First-principles data

| Crystal | Space group | System | Theory | Remark | Result | measured |
|---|---|---|---|---|---|---|
| AuCN | P6mm | - | r2SCAN with spin-orbit coupling | - | Rashba coefficient of the valence edge in r2SCAN 0.28 eV Å; valley splitting of the valence edge in r2SCAN 0.000 meV | - |
| MgRuGe | P4/nmm, #129 | - | r²SCAN | - | density 6.36 g/cm³; energy above competing phases -87 meV/atom; cohesive energy 4.33 eV/atom; states at Fermi level 0.31 per eV per atom | - |
| YbNiIn4 | Cmcm, #63 | element: Ni | a learned potential, harmonic, on a structure that the potential relaxed and DFT didn't | - | lowest optical phonon at Γ (negative if imaginary) by a learned potential 48 cm⁻¹; highest phonon at Γ without the LO shift by a learned potential 215 cm⁻¹; lowest phonon among the waves that double the cell (negative if imaginary) by a learned potential 30 cm⁻¹; most imaginary phonon (negative, or 0 if there is none) by a learned potential 0 cm⁻¹; top of the phonon spectrum by a learned potential 215 cm⁻¹; mean phonon frequency by a learned potential 110 cm⁻¹ | - |
| Li4GeO4 | Cmcm | - | r²SCAN | - | formation energy -2.15 eV/atom | - |
| KNa2Li2Bi4 | P4/mmm, #123 | - | r2SCAN+rVV10, for the best-conducting or the mean polarisation | - | energy of the lowest plasmon for the best-conducting or the mean polarisation 10.69 eV | - |
| KTlBi2S4 | P2/m, #10 | - | HSE06 | - | calculated least direct gap 1.06 eV | - |
| scheelite-type potassium perrhenate | - | - | HSE06 | - | calculated least direct gap 5.67 eV | - |
| GaTeI | Pnnm, #58 | - | r2SCAN+rVV10 | - | volume 34.7 Å³/atom | - |
| 2H-cadmium(II) iodide | - | - | r2SCAN+D4 | - | density 5.53 g/cm³; energy above competing phases -80 meV/atom | density 5.67 g/cm³ (α (C6)) |
| Dy2Ti3O9 | Pnma | - | r²SCAN | - | static dielectric constant 66.3 | - |
| K2GaPb6 | P-3m1, #164 | - | r²SCAN | - | net magnetic moment 0.00 μB/atom | - |
| LiSc2Al | Fm-3m, #225 | - | isotropic Eliashberg theory in PBEsol | - | superconducting temperature by isotropic Eliashberg theory 0.0 K | - |
| Ru2TiGe | Fm-3m, #225 | - | PBE | - | volume 14.1 Å³/atom | - |
| Re2Al3Si | P4mm, #99 | - | r²SCAN | - | largest atomic moment 0.31 μB; magnetisation 0.09 T; size of the spin polarisation at Fermi level 62 %; lead of parallel spins over the best other order 8 meV per magnetic atom | - |
| Na2CaMgSb2 | Pmc21, #26 | temperature: 300 | Boltzmann equation in PET-MAD, on a structure that the potential relaxed and DFT didn't | - | share of the lattice thermal conductivity that is tunnelling between modes at 300 K by the Boltzmann equation in a learned potential 10 %; share of the heat-carrying phonons' scattering that is by four-phonon collisions at 300 K by the Boltzmann equation in a learned potential 9 %; free path beyond which half of the heat is carried at 300 K by the Boltzmann equation in a learned potential 13.9 nm | - |
| Y2HgGe2 | P4/mbm, #127 | - | r²SCAN | - | formation energy -0.77 eV/atom | - |
| ScIrGe | Ima2, #46 | - | r²SCAN | - | density 10.49 g/cm³; energy above competing phases 6 meV/atom; cohesive energy 6.04 eV/atom; states at Fermi level 0.34 per eV per atom | - |
| Pt2HfGa | I4/mmm, #139 | - | r²SCAN | - | density 16.01 g/cm³; cohesive energy 6.04 eV/atom; states at Fermi level 0.503 per eV per atom | - |
| BaCrS2 | P4/nmm, #129 | - | r²SCAN | - | formation energy -1.66 eV/atom | - |
| scheelite-type lutetium arsenate | - | - | r²SCAN | - | calculated least direct gap 4.61 eV | - |
| Cs2Hg3PbBi4 | P4mm | - | r2SCAN+rVV10 | - | formation energy -0.11 eV/atom | - |
| defect chalcopyrite zinc indium telluride | - | - | PBEsol | - | static dielectric constant 13.8 | - |
| pseudocubic cadmium indium selenide | - | - | HSE06+D3 | - | calculated band gap 1.90 eV | band gap 1.55 eV (α, indirect, photoconductivity) |
| K2BaNb2O7 | I4/mmm | - | r²SCAN | without LO-TO splitting | highest zone-center phonon frequency 822 cm-1 | - |
| monoclinic molybdenum dioxide | P21/c, #14 | - | r²SCAN | - | share of sunlight that a flat surface absorbs 58 %; transmittance of daylight through a film 200 nm thick 2 % | - |
| TlI | Fm-3m | - | r2SCAN+rVV10 | - | density 6.55 g/cm³; energy above competing phases 20 meV/atom; cohesive energy 2.61 eV/atom | TlI (Cmcm): cohesive energy 425 kJ/mol, or 2.2 eV per atom (heats of formation); TlI (yellow rhombic, Cmcm): density 7.1 g/cm³ |
| LaScSe3 | Cmcm, #63 | - | rev-vdW-DF2 | - | net magnetic moment 0.00 μB/atom | - |
| thallium aluminum molybdate | P-3, #147 | - | r²SCAN | - | net magnetic moment 0.00 μB/atom | - |
| Ba4NiAu | Pmc21 | wavelength: 633, thickness: 10 | PBEsol | - | mean absorption of a small sphere in water from 400 to 700 nm 33.1 μm² per μm³; mean absorption of a small sphere in water from 700 to 1350 nm 7.5 μm² per μm³; mean ε2 of the transitions between bands from 800 to 2500 nm 28.7 | - |
| KCuO | Cmcm, #63 | - | an independent-particle absorption spectrum (r2SCAN, shifted to HSE06's gap) | - | photon energy at which absorption reaches 1 per μm 2.54 eV; electronic permittivity by independent particles 3.45; long-wave birefringence by independent particles 0.365; long-wave refractive index by independent particles 1.86; calculated height of the onset of absorption above the band gap 0.07 eV | - |
| LiPd2Al | I4/mmm, #139 | - | phonons alone in PBEsol, at 300 K | - | mean free path of electrons at 300 K 30.6 nm | - |
| vanadium dioxyfluoride | Cc, #9 | - | r²SCAN | without LO-TO splitting | highest zone-center phonon frequency 1048 cm-1 | - |